Calculated properties

amorphous Si3N4 with 4.3 NH2 and 4.3 NH per nm², reaction [C2F3O2]* + HfCp(NMe2)3 → NMe2* + [C2F3O2]Hf(C5H5)(NMe2)2 (HfCp(NMe2)3 = (cyclopentadienyl)tris(dimethylamido)hafnium) at a full inhibitor layer of CF3COOH (bound by CF3COOH + NH2* → C2O2F3* + NH3; 3.4 per nm²), less one molecule per cell,, 1.16 nm² cell by r2SCAN+rVV10 (remark: an unconfirmed saddle; one patch of a glass that a learned potential made; the slab has a lower form) → TS bond length of the reacting Hf–O pair 4.17 Å, TS bond length of the reacting N–Si pair 2.83 Å, TS bond length of the reacting Hf–N pair 2.18 Å, TS bond length of the reacting O–Si pair 1.80 Å
diamond cubic Si (space group Fd-3m), Zr in an interstitial position (Zr_i), charge 0, spin 1, about C3v symmetry, nucleus: Si with 4 Si at 2.35 to 2.36 Å, 5.96 Å from the atom with the most spin, mean of 6 alike by HSE06 (remark: the ground state is unsure; not fully relaxed) → ∫(ρ↑ − ρ↓) dV over the atom's Voronoi cell 0.007 electrons, s-projected spin magnetization within the atom's PAW sphere 0.001 electrons, p-orbital spin population in the atom's PAW sphere 0.002 electrons
α-GaN, Li at the Ga position next to a vacant N site (Li_Ga–Vac_N), spin-polarized, total moment 0 μB at charge state +1 and 1 μB at charge state 0 by HISS (remark: one charge is never the lowest (negative U); this method missed its lab check) → (+/0) level relative to the valence band maximum 1.85 eV, (+/0) level's depth below the conduction band minimum 2.21 eV
reaction AlH3(N(CH3)3)* → AlH2(N(CH3)3)* + H* on Al-terminated θ-CuAl2(001) precovered with 21.9 Cu per nm², slab cell with a surface area of 1.46 nm² by r2SCAN+rVV10//rev-vdW-DF2 (remark: the same calculation in rev-vdW-DF2 missed its lab check on clean surfaces' barriers; the surface itself rearranges; the layer rearranges into a lower form than its reference; an adsorbed state may be short-lived; it may split as it lands; the layer has a lower arrangement that the search missed; the barrier may be far too high, as the path may not begin at the reactant's lowest pose; counts from the reactant's rearranged layer; the top may be too high, as its layer is in a higher form than the reactant's; the layer is metastable; the top lies below the separated reactants or products) → Ea from the adsorbed reactant -0.17 eV